hexagonal Hf2N2S (space group P63/mmc) by HSE06 -> calculated smallest direct gap 2.901 eV